Calculated properties

LDA+SOC gives a film with its surfaces parallel to the (0001) planes of Pt3Zn2 (thickness ≈ 11 Å, indexed as {111} in the underlying cubic cell) a density of states N(E) averaged over approximately EF ± 0.2 eV of 0.540 states/eV per atom.